Calculations on Ru substituting for Mo at the (114)[1-10] symmetric tilt grain boundary in C11b MoSi2 (substituting for Mo 2.6 Å from the boundary plane, one solute atom per 0.81 nm²) with r2SCAN meta-GGA (remark: not checked against measurements) yield an E_seg relative to a substitutional site in bulk MoSi2 (negative if bound) of -0.54 eV.

Calculations on an Al atom replacing Mo at the coincident-lattice interface between tetragonal MoSi2(110) and the (001) face of TiN (area per solute 1.06 nm², supercell with 6:12 surface cells, rotation angle 1.7°, in-plane strains in TiN of 2.7% and -3.8%) with DFT (PBEsol) (remark: not checked against measurements; an idealized interface, with no sites tried inside the TiN; a lower, rearranged form isn't counted) yield a segregation energy at the most stable site, relative to a substitutional site in bulk MoSi2 (negative = favorable segregation) of -2.14 eV.

Calculations on Cu-for-Mo substitution at the commensurate interface of tetragonal MoSi2(110) with two-layer graphene (1 solute atom/0.71 nm², supercell matching 4:13 surface cells, rotation θ = 13.9°, ε(graphene) = 2.1%, 1.8%) with RPBE+D4 (remark: not checked against measurements; an idealized interface, with no sites tried inside the graphene) yield a segregation energy at the most stable site, relative to a substitutional site in bulk MoSi2 (negative = favorable segregation) of -2.70 eV.

Calculations on Cu substituting for Mo at the coincidence interface of tetragonal MoSi2(110) with Ta-terminated WC-type TaN(0001) (substituting on the most open Mo site, one solute atom per 0.71 nm², matched at 4:9 surface cells, rotated by 0.1°, TaN strained by 2.8% and 2.5%) with r2SCAN meta-GGA (remark: not checked against measurements; an idealized interface, with no sites tried inside the TaN) yield an E_seg relative to a substitutional site in bulk MoSi2 (negative if bound) of -2.41 eV.